DFT results

r2SCAN+rVV10 gives the reaction SiMe3(NMe2) → SiMe3* + NMe2* (dissociative adsorption) on bare α-quartz SiO2(0001), closed by siloxane bridges (1.44 nm² cell) a ΔZPE‡ (transition state minus adsorbed state) of -0.04 eV, a ZPE correction to the transition state energy, referenced to the separated reactants of -0.04 eV and a ΔZPE_ads before reaction of 0.00 eV.
r2SCAN+rVV10 gives the etch step (*Si)SiCl3 → *SiCl + SiCl2(g) (SiCl2 leaving; once the site has reacted with 2 Cl2; Ge in place of one of the site's Si neighbours) on Si(100)-(2×1), with one Cl on each dimer atom (1.18 nm² cell) (remark: includes the strain of a crowded layer) a ΔE_ZPE for the activation barrier of -0.03 eV and a ΔZPE for the step to the separated products of -0.07 eV.